Simulation summary

Formula, Symmetry, System, Functional, Remark, Average electron effective mass [m_0]
Ag4SiGeS6, Cm, -, r2SCAN meta-GGA, -, 0.23
cubic Cs₂TlAlCl₆, #225, +1.5% biaxial strain in the (111) plane, HSE06 hybrid DFT, doubtful, 0.45
monoclinic CaCuSbTe₃, #11, -, SG4, -, 0.21
cubic Na₂CaGe, #225, -, HSEsol, doubtful, 0.03
monoclinic aluminium niobate, -, -, r2SCAN meta-GGA, doubtful, 1.36
Pb5TaSb3O15, P3m1, -, r2SCAN meta-GGA, -, 0.48
rhombohedral MgY₂HfO₆, #146, -, MS0, -, 0.65
orthorhombic SrCo₂Ga₂, #70, -, HSEsol, doubtful: the gap is so narrow that the bands may be inverted, 0.22